Calculated properties

1. Nb3O2Cl5 (Pnnm): r2SCAN+rVV10 net magnetic moment μ 0.00 μB per atom
2. LiSCN (Cmcm): r2SCAN+rVV10 net magnetic moment μ 0.00 μB per atom
3. WTiC2 (R-3m): DFT-r2SCAN net magnetic moment μ 0.00 μB per atom
4. HfSe3 (P2_1/m): r2SCAN+rVV10 net magnetic moment μ 0.00 μB per atom
5. Ti3P2H2 (R-3m): DFT-r2SCAN (remark: the magnetic order is undecided) net magnetic moment μ 0.00 μB per atom
6. AlBiF6 (R-3): r2SCAN+rVV10 net magnetic moment μ 0.00 μB per atom
7. PdP3 (Im-3): DFT-r2SCAN net magnetic moment μ 0.00 μB per atom
8. CaCl2 (I4/m): DFT-HSE06 net magnetic moment μ 0.00 μB per atom
9. ZnCaP2 (P4/mmm): DFT-r2SCAN net magnetic moment μ 0.00 μB per atom
10. Pa7Fe (Cmcm): DFT-r2SCAN net magnetic moment μ 0.00 μB per atom
11. ordered TlI1.5Br0.5 (P4/mmm): r2SCAN+rVV10 net magnetic moment μ 0.00 μB per atom
12. CuBSeS (Cc): DFT-r2SCAN net magnetic moment μ 0.00 μB per atom